* CuSe (P63/mmc), started as NiAs type: rev-vdW-DF2 (remark: doubtful: it includes the strain energy of another functional's geometry) energy relative to the P63/mmc structure 30.31 meV/atom
* c-BN: r²SCAN (remark: doubtful: it includes the strain energy of another functional's geometry) energy relative to the P63/mmc structure 70.95 meV/atom
* C (R-3m), started as R-3m (form 1): PET-OMat-S (machine-learned potential) (remark: doubtful: it includes the strain energy of another functional's geometry) energy relative to the P63/mmc structure -2.31 meV/atom
* zinc-blende GeC: DFT-LDA energy relative to the P63/mmc structure -500.8 meV/atom